DFT results

We ran PBEsol at r2SCAN's lattice on the N self-interstitial in 2H-aluminium nitride (charge state +3, Cs symmetry) and found that its N-N bond distance at the defect site is 1.145 Å.